With SevenNet-0 (machine-learned potential), we obtain for ordered Sr0.5Ca0.5Ni2As2 (C2/m, #12) (uniaxial [100] strain of +1%) a volume of 17.3 Å³ per atom.

Calculations on Ca3AsPO8 (R3m, #160) (uniaxial [11-20] strain of +3%) with GLLB-SC (remark: doubtful) yield a hole mass (harmonic mean over directions) of 2.843 m_e.

With AM05, we obtain for M'-LuTaO4 (P2/c) (+1% uniaxial strain along [010]) an electron effective mass of 1.97 electron masses.

With LDA, we obtain for SrHfMn2Ga10 (Pmmm, #47) a density of states within about 0.4 eV of the Fermi level of 0.607 states/eV per atom.

With PBE+U, we obtain for Na5CoSO2 (P4/mmm, #123) (-1.5% equibiaxial strain in (001)) a largest spin moment on one atom of 1.925 μB.

With PBEsol+D3(BJ), we obtain for Ga7P3Sb4 (Imm2) a volume of 24.4 Å³ per atom.

Calculations on Sn2ZrS6 (P-3m1, #164) with r2SCAN+D3(BJ) (remark: doubtful) yield a lattice constant c of 17.70 Å.

Calculations on VCr3C4 (Pmmm, #47) with PBEsol yield a density of states within about 0.2 eV of the Fermi level of 0.937 states/eV per atom, a spin polarisation near the Fermi level of 33.95 % and a largest spin moment on one atom of 1.034 μB.

Calculations on SbBN2 (P-6m2) with rev-vdW-DF2 yield a volume of 12.1 Å³ per atom.

With PET-MAD-S 1.6 (machine-learned potential), we obtain for rock-salt VC (Fm-3m) (remark: without LO-TO splitting) a highest zone-center phonon of 509 cm⁻¹.

Calculations on Ti2SiO2 (I-4m2, #119) with PBE+D3(BJ) yield a density of 3.301 g/cm³, a mean distance to the nearest neighbour of 1.968 Å, a lattice constant a of 3.065 Å, a lattice constant c of 16.69 Å and a mean distance from the Si site to its 4 nearest neighbours of 2.640 Å.

Calculations on B2 AlIr (Pm-3m) (on the lattice of AlCu) with PBE yield a calculated band gap of 0.00 eV.

With LDA, we obtain for LiMnNbO4 (Imma) (remark: not the ground state) a density of states within about 0.4 eV of the Fermi level of 0.367 states/eV per atom and a largest spin moment on one atom of 3.014 μB.

Calculations on Sc2SiO5 (Cmc21, #36) with PBEsol yield an electron effective mass of 1.19 electron masses.

Calculations on YLuAl2O6 (P-3m1, #164) (+1.6% equibiaxial strain in (0001), other strain components zero) with MACE-MPA-0+D3(BJ) (machine-learned potential) yield an energy relative to the unstrained cell of 6.544 meV/atom and a mean in-plane stress, positive in tension of 5.518 GPa.

With WC, we obtain for Ge2SbGaTe5 (P3m1) (-1.5% biaxial strain in the (0001) plane) a density of states within about 0.2 eV of the Fermi level of 0.320 states/eV per atom.

With rev-vdW-DF2, we obtain for CdTe (Fm-3m, #225) (with the lattice vectors of SnTe) a density of states at the Fermi level of 0.645 states/eV per atom, a mean Fermi velocity of 4.111 10⁵ m/s, a shear modulus (Hill average) of 12.01 GPa, a Young's modulus (Hill average) of 29.94 GPa, an elastic constant C11 of 34.00 GPa and an elastic constant C12 of 12.48 GPa. Experimentally, unstrained CdTe (F-43m) has a shear modulus of 14 GPa (polycrystal, 298 K). Experimentally, unstrained CdTe (cubic, F-43m) has a Young's modulus of 36.52 GPa.

Calculations on Pb2AlNbO6 (Pmm2) (+0.75% biaxial strain in the (001) plane) with LDA yield a calculated smallest direct gap of 1.066 eV.

Calculations on InGaAs2 (P3m1) with PBE0 yield a calculated smallest direct gap of 1.061 eV. As measured, Ga0.5In0.5As (alloy, F-43m) has a band gap of 0.72 eV (polycrystal, 300 K, direct, n = 5e16 to 2.5e18 cm-3, photoconductivity).

With GW (G₀W₀@PBE), we obtain for O3-NaCoO2 (R-3m) a calculated smallest direct gap of 2.006 eV.

With LDA, we obtain for CsKO (F-43m, #216) (+1.6% equibiaxial strain in (111)) (remark: without LO-TO splitting) a highest zone-center phonon of 209 cm⁻¹.

With r2SCAN, we obtain for Pb2SeTe (P4mm) (+0.5% uniaxial strain along [001]) a lowest optical phonon at the zone centre (negative if imaginary) of -40.49 cm⁻¹.

With PBE, we obtain for InGa5P6 (Cm, #8) (remark: doubtful) a mean electronic relative permittivity of 10.88 and a long-wavelength refractive index (mean over directions) of 3.298.

Calculations on GaAlO3 (R3c) with PW91 yield a hole mass (harmonic mean over directions) of 1.477 m_e.